Simulation summary

According to r²SCAN+D3(BJ), a 2D sheet of hexagonal PtS2 (platinum(IV) sulfide) [P63mc, hexagonal] (1L nanosheet) has an energy of cleavage of 0.41 J/m2. At the r²SCAN+D3(BJ) level, a 2D sheet of monoclinic VTeI [P21/m, monoclinic] (thickness of 2 layers) shows an energy of cleavage of 0.32 J/m2. According to r²SCAN+rVV10, a 2D sheet of monoclinic Pt2SSe2Te [P21, monoclinic] (thickness of 3 layers) has an energy of cleavage of 0.44 J/m2. At the MACE-MPA-0+D3(BJ) (machine-learned potential) level, a sheet of PbZnTe2 [R3m] (1 layer) shows an energy of cleavage of 0.32 J/m2. At the HSE06+D3 level, a 2D sheet of rhombohedral CaPS3 [R-3, rhombohedral] (thickness of 4 layers) shows an energy of cleavage of 0.19 J/m2. According to rVV10, a 2D sheet of orthorhombic BaSeS [Cmcm, orthorhombic] (thickness of 2 layers) has an energy of cleavage of 0.49 J/m2. At the r²SCAN+D3(BJ) level, a 2D sheet of orthorhombic Te2SeO7 [Pmn21, orthorhombic] (thickness of 2 layers) shows an energy of cleavage of 0.69 J/m2. According to rVV10, a 2D sheet of orthorhombic BSe (boron monoselenide) [Fmm2, orthorhombic] (1L nanosheet) has an energy of cleavage of 0.34 J/m2.